DFT results

When Ag2P2S6Zn (space group C2/c) is calculated with HSE06+D3, the calculated E_g is 3.06 eV. In experiments on ZrTe5 (Cmcm), the band gap is 0.01 eV (single crystal, approximate, chemical vapour transport grown, resistivity peak at 145 K). We ran hybrid DFT (HSE06) on ZrTe5 (zirconium pentatelluride) (space group Cmcm) and found that its calculated E_g is 0.00 eV. We ran DFT (r2SCAN) on LaB12 (lanthanum dodecaboride) (space group Fm-3m) and found that its calculated E_g is 0.00 eV. When BiV3O9 (space group C2221) is calculated with hybrid DFT (HSE06), the calculated E_g is 4.00 eV. We ran hybrid DFT (HSE06) on MoO6Sb2 (space group C2/m) and found that its calculated E_g is 2.48 eV. When Heusler Cu2GaSc (space group Fm-3m) is calculated with DFT (r2SCAN), the calculated E_g is 0.00 eV. When STeTl (space group P21/c) is calculated with hybrid DFT (HSE06), the calculated E_g is 0.58 eV. We ran hybrid DFT (HSE06) on O4PbTi (space group I41/a) and found that its calculated E_g is 2.80 eV. When KGd(CO3)2 (space group Pmc21) is calculated with hybrid DFT (HSE06), the calculated E_g is 5.53 eV. When ordered Ba0.25Sr0.75HfO3 (space group P4/mmm) is calculated with hybrid DFT (HSE06), the calculated E_g is 5.28 eV. In the lab, ZrTe3 (P21/m) shows a band gap of 0 eV (monoclinic, a metal, no gap). We ran vdW-DF-cx on ZrTe3 (zirconium tritelluride) (space group P21/m) and found that its calculated E_g is 0.00 eV. When GeO8Ti3 (space group C222) is calculated with r2SCAN+rVV10, the calculated E_g is 2.78 eV. When CuNaSe2 (space group Pnnm) is calculated with hybrid DFT (HSE06), the calculated E_g is 0.92 eV. When Ag4Te4Zr (space group P2/m) is calculated with hybrid DFT (HSE06), the calculated E_g is 0.07 eV. We ran r2SCANh on GeO5Sr3 (space group I4cm) and found that its calculated E_g is 4.37 eV. When Bi4Mn3O12Sc (space group C2) is calculated with hybrid DFT (HSE06), the calculated E_g is 2.22 eV. When Ba5Ga4Se10 (space group Fmm2) is calculated with r2SCAN+rVV10, the calculated E_g is 2.33 eV. When O5Pb2Te (space group C2/c) is calculated with hybrid DFT (HSE06), the calculated E_g is 3.38 eV. In the lab, Tm2S3 (cubic) shows a band gap of 2.43 eV. We ran DD-RSH-CAM on Tm2S3 (thulium(III) sulfide) (space group P21/m) (remark: 4f levels left out) and found that its calculated E_g is 2.27 eV. When Ca2AlTaO6 (space group P21/c) is calculated with hybrid DFT (HSE06), the calculated E_g is 5.91 eV. We ran hybrid DFT (HSE06) on Y5Pt2O12 (space group C2/m) and found that its calculated E_g is 0.00 eV. We ran hybrid DFT (HSE06) on Sm3BiO6 (space group Ia-3) (remark: 4f levels left out) and found that its calculated E_g is 3.51 eV. When Ba3NSn (space group P4/mmm) is calculated with hybrid DFT (HSE06), the calculated E_g is 0.00 eV. When pyrochlore lutetium pyrogermanate (space group Fd-3m) is calculated with hybrid DFT (HSE06), the calculated E_g is 5.39 eV. When Bi8Br4RuS16Sb3 (space group C2/m) is calculated with hybrid DFT (HSE06), the calculated E_g is 0.58 eV. Experiment gives BAs (F-43m) a band gap of 1.82 eV (zincblende). We ran an optimally tuned hybrid with spin-orbit coupling on cubic boron arsenide (space group F-43m) and found that its calculated E_g is 1.87 eV. When MgInGaTe4 (space group I-4) is calculated with hybrid DFT (HSE06), the calculated E_g is 2.14 eV. When AuBi2 (space group Pa-3) is calculated with r2SCANh, the calculated E_g is 0.00 eV. We ran r2SCAN+rVV10 on Bi24Sb7Te48Zr (space group Cm) and found that its calculated E_g is 0.16 eV. In experiments on ZnTe0.5S0.5 (alloy), the band gap is 2.36 eV. When ordered ZnTe0.5S0.5 (space group I-42d) (start: r²SCAN) is calculated with GW (G0W0 from r2SCAN), the calculated E_g is 2.88 eV. We ran G0W0 with spin-orbit coupling on Ga4In2O9 (space group P-3c1) and found that its calculated E_g is 4.16 eV. We ran DFT (r2SCAN) on Al2HNi8Sc2 (space group C2) (non-spin-polarized) and found that its calculated E_g is 0.00 eV.